The (100) surface of BaMgAl2Si (Imm2) (9.0 Å film) was studied in SCAN+rVV10, where its D(E) averaged from about 0.2 eV below to about 0.2 eV above E_F equals 0.293 states/eV per atom.
A (110) film of Sc4PdIn3 (about 9 Å thick (on the ordered crystal's own axes)) was studied in HSE06 hybrid DFT, where its D(E) averaged from about 0.2 eV below to about 0.2 eV above E_F equals 0.505 states/eV per atom.
The (110) face of MnFeAl2 (Fm-3m) (thickness t = 4.1 Å) was studied in WC, where its D(E) averaged from about 0.2 eV below to about 0.2 eV above E_F equals 0.632 states/eV per atom, its spin polarization around the Fermi energy equals -29.33 % and its maximum atom-resolved spin moment equals 2.794 μB.
The (110) face of Sc4TiIr5 (P4/mmm) (thickness t = 8.7 Å) was studied in r2SCAN meta-GGA, where its D(E) averaged from about 0.2 eV below to about 0.2 eV above E_F equals 0.655 states/eV per atom.
A thin (110)-oriented layer of V4WRu (thickness ≈ 8 Å, Os substituted for the outermost Ru) was studied in DFT (PBEsol), where its D(E) averaged from about 0.2 eV below to about 0.2 eV above E_F equals 0.962 states/eV per atom.
Within HISS, the (010) surface of Ba3Ag4Sn2 (C2/m) (9.6 Å film) is found to have a D(E) averaged from about 0.2 eV below to about 0.2 eV above E_F of 0.542 states/eV per atom.
Within r2SCAN+SOC, tetragonal triuranium silicide is found to have a D(E) averaged from about 0.2 eV below to about 0.2 eV above E_F of 1.951 states/eV per atom.
The (100) face of Ti3AuAl2 (Cmmm) (thickness t = 3.9 Å) was studied in HSE06 hybrid DFT, where its D(E) averaged from about 0.2 eV below to about 0.2 eV above E_F equals 1.195 states/eV per atom.
The (110) face of Co2ZnGe (P4/mmm) (thickness t = 4.0 Å) was studied in HSE06 hybrid DFT, where its D(E) averaged from about 0.2 eV below to about 0.2 eV above E_F equals 0.281 states/eV per atom, its spin polarization around the Fermi energy equals 14.73 % and its maximum atom-resolved spin moment equals 1.978 μB.
The (100) surface of TaWAu (P4/nmm) (8.2 Å film) was studied in r2SCAN meta-GGA, where its D(E) averaged from about 0.2 eV below to about 0.2 eV above E_F equals 0.667 states/eV per atom.
Within HSE12s, the (100) face of Ni6SnTe2 (I4mm) (thickness t = 3.7 Å) is found to have a D(E) averaged from about 0.2 eV below to about 0.2 eV above E_F of 0.464 states/eV per atom.
Within HSE06 hybrid DFT, the (11-20) face of Au3In3Sn (R-3) (thickness t = 8.2 Å) (remark: doubtful) is found to have a D(E) averaged from about 0.2 eV below to about 0.2 eV above E_F of 0.324 states/eV per atom.
The (101) face of Rh2PdZn3 (P4/mmm) (thickness t = 11.3 Å) was studied in DFT (PBEsol), where its D(E) averaged from about 0.2 eV below to about 0.2 eV above E_F equals 0.562 states/eV per atom.
Within HSE12, a (110) film of LaNi3Zn2 (about 12 Å thick (on the ordered crystal's own axes), with Co for the outermost Ni) is found to have a D(E) averaged from about 0.2 eV below to about 0.2 eV above E_F of 0.306 states/eV per atom, a spin polarization around the Fermi energy of -7.45 % and a maximum atom-resolved spin moment of 1.891 μB.
A 2D sheet of NbV3Te8 (R-3m) (number of layers: 1) was studied in HSE06+D3(BJ), where its D(E) averaged from about 0.2 eV below to about 0.2 eV above E_F equals 0.323 states/eV per atom, its spin polarization around the Fermi energy equals 23.02 % and its maximum atom-resolved spin moment equals 1.872 μB.
YZr2Ga (Cmcm) was studied in DFT-LDA, where its D(E) averaged from about 0.2 eV below to about 0.2 eV above E_F equals 1.136 states/eV per atom.
Within r2SCAN meta-GGA, the (001) face of MgRhIn2 (Cmcm) (thickness t = 12.6 Å) is found to have a D(E) averaged from about 0.2 eV below to about 0.2 eV above E_F of 0.506 states/eV per atom.
CaSc2Pt3 (P4/mmm) was studied in DFT (PBEsol), where its D(E) averaged from about 0.2 eV below to about 0.2 eV above E_F equals 0.541 states/eV per atom.
Within WC, the (110) surface of MgRh2Al (P4/mmm) (8.5 Å film) is found to have a D(E) averaged from about 0.2 eV below to about 0.2 eV above E_F of 0.541 states/eV per atom.
Within HISS, the (110) face of molybdenum hemicarbide (Pnnm) (thickness t = 10.4 Å) is found to have a D(E) averaged from about 0.2 eV below to about 0.2 eV above E_F of 0.434 states/eV per atom.
Within BEEF-vdW, the (110) surface of Ru4NiAl5 (P4/mmm) (8.4 Å film) is found to have a D(E) averaged from about 0.2 eV below to about 0.2 eV above E_F of 0.752 states/eV per atom.
A (100) film of V5Mo2 (about 9 Å thick ({332} on the underlying cubic axes)) was studied in HSE06 hybrid DFT, where its D(E) averaged from about 0.2 eV below to about 0.2 eV above E_F equals 0.643 states/eV per atom.
A thin (110)-oriented layer of Ti2NbSb (approximately 10 Å thick, indexed in the unit cell of the ordered structure) was studied in HSEsol, where its D(E) averaged from about 0.2 eV below to about 0.2 eV above E_F equals 0.584 states/eV per atom.
BaCaPt (P4/nmm) was studied in r2SCAN+rVV10 (remark: doubtful), where its D(E) averaged from about 0.2 eV below to about 0.2 eV above E_F equals 0.471 states/eV per atom.